When the etch step *GeF + *O + HF(g) + H2O(g) → *GeF-F + *O-H + H2O(g) (HF splitting its H-F bond over GeF and O, with H2O as the proton's relay) on fluorinated rutile GeO2(110), with 5.6 terminal F and 5.6 bridging F per nm² (1.07 nm² cell) is calculated with HSE06-D3(BJ)//r2SCAN+rVV10 (remark: not checked against measurements; other bonds change too; sensitive to the slab's thickness), the energy change of reaction, separated reactants to products after desorption is 1.18 eV, the energy change from the separated reactants to the products as adsorbed, desorption not included is 1.09 eV and the E_des(product) is 0.09 eV. We ran r2SCAN on Y at the Si position (Y_Si) in alpha-quartz SiO2 (P3221) and found that its unpaired electron number in the q = +1 state is 0.0, its unpaired electron number in the q = 0 state is 1 and its unpaired electron number in the q = -1 state is 0.0. We ran r2SCAN+rVV10 on the reaction Al* + 3 F* + 3 SiCl4(g) → AlCl3(g) + 3 SiFCl3(g) at the added Al atom (originally bonded to 5 F) on α-AlF3(01-12) plus one AlF3 unit (1.92 nm² surface cell) (remark: this method missed its lab check on which materials etch) and found that its overall energy of reaction per atom etched is 2.55 eV. We ran ωB97X-D3(BJ) on gaseous BCl(OiPr)⁻ (singlet, in loosely held pieces, anion of: chloro(isopropoxo)boron) and found that its zero-point vibrational energy (ZPVE) is 2.747 eV. When SrRh2P2 (I4/mmm) (structure optimized with r2SCAN) is calculated with HSE06 + Boltzmann transport with a constant mean free path (remark: the same calculation in r2SCAN missed its lab check; the mean Hall coefficient's sign depends on the scattering that is assumed), the ordinary Hall coefficient R_0 at 295 K in a weak field parallel to a (negative for electron-like carriers) is 0.251 ×10⁻¹⁰ m³/C, the low-field ordinary R_H (295 K, H ∥ c) is -1.69 ×10⁻¹⁰ m³/C and the ordinary Hall effect (OHE) coefficient averaged over orientations at 295 K (weak field, negative for electrons) is -0.395 ×10⁻¹⁰ m³/C. When a lone iridium atom adsorbed on the (311) plane of its own fcc crystal (Ir) (ideal bulk termination) is calculated with r2SCAN (remark: not checked against measurements; uses lower magnetic states in which it wasn't relaxed), the effective attempt frequency ν* (Vineyard) for migration across [0-11] is 4.6 THz and the magnitude of the imaginary phonon frequency at the diffusion saddle point, across [0-11] is 1.3 THz. When the gas-phase DEA reaction WCl3Br + e⁻ → WCl3 + Br⁻ is calculated with PBE0-D3(BJ)//ωB97X-D3(BJ) (remark: not checked against measurements), the E_th (thermochemical, 0 K) is -0.01 eV. We ran RPBE//r2SCAN+rVV10 on HfI4 adsorbed on bare Cu(111) slab (0.88 nm² supercell) (remark: not checked against measurements) and found that its energy change on adsorption of the intact molecule (negative if bound) is 0.05 eV. We ran r2SCAN+SOC + Boltzmann transport with a constant mean free path on Li2AgGe (R-3m) (r2SCAN structure) (remark: not checked against measurements) and found that its three-axis average of the transverse orbital MR at a field-mean free path product of 100 T nm is 1.6 %, its three-axis average of the transverse orbital MR at a field-mean free path product of 1000 T nm is 56 %, its three-axis-averaged longitudinal orbital magnetoresistance at Bλ = 100 T·nm is 1.2 % and its three-axis-averaged longitudinal orbital magnetoresistance at Bλ = 1000 T·nm is 20 %. We ran HSE06 on r2SCAN geometries on a Ga atom (bonded to 4 O; to 5 O without the defect; 2.41 Å from the defect) at an O vacancy (charge 0; the missing O was bonded to 2 In and 2 Ga; nearest metals In at 2.1 Å, In at 2.1 Å, Ga at 2.1 Å, Ga at 2.4 Å and In at 3.5 Å) in amorphous In-Ga-Zn oxide (In:Ga:Zn = 3:2:1) (remark: such values missed their lab check; a learned potential made the glass) and found that its C_Q (e²qQ/h) of ⁷¹Ga is 28.6 MHz. We ran PBEsol ΔSCF on r2SCAN+rVV10 geometries on a surface Si atom (bonded to 3 N, and to O of the adsorbate; 1.4 Å below the adsorbate-free surface's top heavy atom) beside reacted MeSO3H (split into CH3O3S (on Si) and H (on N)) on amorphous Si3N4 with NH2 and NH surface densities of 4.3 and 4.3 nm⁻², respectively (surface coverage 0.86 nm⁻²) (remark: its lab check passed, but had no case like this; one small patch, and a learned potential made the glass; the surface is metastable, as it has a lower form; other products may be lower) and found that its Si 2p3/2 binding energy (referenced to the vacuum level of the adsorbate-free surface, calibrated to one measured line) is 106.12 eV and its ΔE_B(Si 2p3/2) relative to the substrate line is 1.01 eV. We ran scalar-relativistic PBE0 on an isolated pair of neutral He and F atoms (lowest electronic state found, classical scattering by the repulsive part of the potential, by centre-of-mass energy) (remark: not checked against measurements) and found that its σ_MT(E = 100 eV) is 0.593 Å², its σ_MT(E = 300 eV) is 0.272 Å², its σ_MT(E = 1000 eV) is 0.0911 Å² and its σ_MT(E = 3000 eV) is 0.0245 Å².